Ni5AuSn6 (space group R-3), -2.25% biaxial strain in the (0001) plane, other dimensions held | DFT-PBEsol | lowest optical phonon at the zone centre (negative if imaginary): 67.62 cm⁻¹
SiSSe (space group Cmmm), at 4 GPa | rev-vdW-DF2 | lowest optical phonon at the zone centre (negative if imaginary): 57.70 cm⁻¹
Eu2CuZn (space group R3m, rhombohedral) | r2SCAN+D3(BJ) | longitudinal speed of sound in a polycrystal: 2.260 km/s | transverse speed of sound in a polycrystal: 0.887 km/s | elastic Debye temperature: 99.67 K
BaGa6 (space group P4/mmm) | DFT (LDA) (remark: doubtful: it includes the strain energy of another functional's geometry) | formation energy: -0.3 eV/atom